| Formula | Case | Method | Result |
|---|---|---|---|
| the fourth intermediate in the aqueous cleavage of the Ge-O bond of GeF3-OSiH3 (a cluster model of SiGe's oxide) by acid hydrolysis with H3O⁺ | 3 further explicit waters, etchant at 1 mol/L, associative path; at this point: adduct | ωB97M-V/SMD//B3LYP-D4 | Ge-O Wiberg bond order (bond to the leaving group) 0.40; intrinsic atomic orbital charge on the central Ge 1.85 e; intrinsic atomic orbital charge on the leaving O -0.81 e |
| third transition state in the aqueous cleavage of the Ge-O bond of Ge(OH)3-OSiH3 (a cluster model of SiGe's oxide) by water | 2 further explicit waters, in pure water, associative path; at this point: 2 H transfers | ωB97M-V/SMD//B3LYP-D4 | Ge-O Wiberg bond order (bond to the leaving group) 0.50; intrinsic atomic orbital charge on the central Ge 1.72 e; intrinsic atomic orbital charge on the leaving O -0.97 e |
| intermediate in the aqueous cleavage of the Ge-O bond of Ge(OH)3-OH by acid hydrolysis with H3O⁺ | 3 further explicit waters, etchant at 1 mol/L, associative path; at this point: adduct | ωB97M-V/SMD//B3LYP-D4 | Ge-O Wiberg bond order (bond to the leaving group) 0.40; intrinsic atomic orbital charge on the central Ge 1.76 e; intrinsic atomic orbital charge on the leaving O -0.69 e |
| transition state in the aqueous cleavage of the Ge-O bond of Ge(GeH3)2(OH)-OGeH3 (a cluster model of germanium's native oxide) by water | 3 further explicit waters, in pure water, direct path with no adduct; at this point: Ge-O forms, Ge-O breaks and 2 H transfers | ωB97M-V/SMD//B3LYP-D4 | Ge-O Wiberg bond order (bond to the leaving group) 0.26; intrinsic atomic orbital charge on the central Ge 0.86 e; intrinsic atomic orbital charge on the leaving O -0.81 e; Ge-O Wiberg bond order (forming bond) 0.39 |